DFT results

| Compound | Symmetry | Theory | Calculated Eg [eV] |
|---|---|---|---|
| BeZn3At8 | C2 | r²SCAN+D3(BJ) | 2.57 |